With hybrid DFT (HSE06), we obtain for a neutral Sc vacancy (VSc) in GaInN3Sc in #12 (24-atom host supercell, chemical potentials taken from the elemental phases) (remark: doubtful: it includes the strain energy of another functional's geometry) an E_f of 9.9 eV.
Calculations on substitutional Hf on the La site (HfLa) in Ag2Al3La in #191 (substituted fraction x = 1/9) with r2SCAN-L yield a DOS near EF (about ±0.4 eV) of 0.316 states/eV per atom.
Calculations on Au2MgScSi2 in #187 with r2SCAN+SOC yield a mean atomic volume of 17 Å3/atom.
Calculations on the (010) surface of MgCdO2 in Pmmn (4.5 Å film) with HSEsol yield a VBM depth below vacuum of 5.8 eV.
Calculations on a neutral Se vacancy in KAg2SbSe4 in I-42m (32-atom cell) with DFT (PBEsol) yield a DOS near EF (about ±0.4 eV) of 0.123 states/eV per atom.
With hybrid DFT (HSE06), we obtain for a neutral Te vacancy (next to 3 Mo) in SnMoTe4 in P-6m2 (24-atom cell) a DOS near EF (about ±0.4 eV) of 0.415 states/eV per atom.
Calculations on Ga2IrSc in #11 with DFT (PBEsol) yield an incompressibility of 131 GPa.
With DFT (r2SCAN), we obtain for a neutral P interstitial in Y8Ge3PS4 in R-3m (32-atom cell, from the pure elements) an E_f of 1.2 eV.
With DFT (PBEsol), we obtain for substitutional Bi on the Si site (BiSi) (next to 2 Co, 2 Ni and 1 Si) in CoHf2Ni3Si4 in #115 (dopant: Bi, 6.25%) a DOS near EF (about ±0.4 eV) of 0.584 states/eV per atom, a spin polarisation in the vicinity of the Fermi level of -0.81 % and a largest local spin magnetic moment μ_spin of 0.454 μB.
With DFT (PBEsol), we obtain for a (010)-oriented surface of Ag2F5H2 in #71 (7.2 Å slab) a workfunction of 7.0 eV.
With BEEF-vdW, we obtain for the (110) surface of Ru3CoNiAl5 in P4mm (8.3 Å film) a DOS near EF (about ±0.2 eV) of 0.775 states/eV per atom.
Calculations on the (11-20) surface of RbFeO6I in P312 (7.5 Å film) with DFT (r2SCAN) yield a VBM depth below vacuum of 6.7 eV.
Calculations on substitutional Nb on the Hf site (NbHf) (4-fold site) in ordered Hf0.5Zr0.5S1.5Te0.5 in #10 (substituted fraction x = 1/4) with N12 (remark: doubtful) yield a total magnetic moment per cell of 0.240 μB and a largest local spin magnetic moment μ_spin of 0.104 μB.
With r2SCAN-L, we obtain for a neutral N vacancy (VN) (site 2 of 3) in C2N3Nb3Ta2 in #156 (40-atom host supercell, chemical potentials taken from the elemental phases) (remark: doubtful: it includes the strain energy of another functional's geometry) an E_f of 3.9 eV.
With r2SCAN+rVV10, we obtain for a neutral Se antisite on the Co site (SeCo) in a sheet of CoPtSe4 (36-site supercell) a DOS near EF (about ±0.4 eV) of 0.556 states/eV per atom.
With DFT (PBEsol), we obtain for Re substituting for Cu in stannite Cu2ZnSiTe4 in I-42m (1 in 10) (remark: doubtful) a substitution energy of 3.8 eV.
With PET-OMat-S (machine-learned potential), we obtain for ordered V2Mo0.75W0.25Ni in #139 a highest Gamma-point phonon wavenumber of the calculated cell of 296.6 1/cm.
With PET-OMat-S (machine-learned potential), we obtain for a (001)-oriented surface of NiPt3Ta in #15 (8.9 Å slab) a surface formation energy of 1.9 J/m2.
Calculations on Pd2Cu2Sn in C2/m with SOGGA yield a DOS near EF (about ±0.4 eV) of 0.407 states/eV per atom.
Calculations on the (110) surface of Ti3AuAl2 in P4/mmm (4.0 Å film) with hybrid DFT (HSE06) yield a calculated band gap of 0.0 eV.
Calculations on ZrZn2Al5 in P-1 with DFT (PBEsol) yield a mean atomic volume of 17 Å3/atom.
Calculations on a neutral Ni vacancy (VNi) (site 1 of 2) in Ni6TaZn in #187 (24-site supercell) with vdW-DF-cx (remark: doubtful: the average over energy may be far from the value at the Fermi level itself, and can even change the other way) yield a DOS near EF (about ±0.4 eV) of 0.761 states/eV per atom.
With DFT (r2SCAN), we obtain for HfNb2O8Ta in #47 a DOS near EF (about ±0.4 eV) of 0.415 states/eV per atom.
With DFT (r2SCAN), we obtain for substitutional Ac on the Ba site (AcBa) in barium yttrium oxide in #63 (substituted fraction x = 1/4) a cell length a of 3.427 Å, a b lattice parameter of 11.28 Å, a lattice parameter c of 11.33 Å, an average of the 6 shortest interatomic distances from the doping site of 2.610 Å and a relative change in volume per atom of -1.044 %.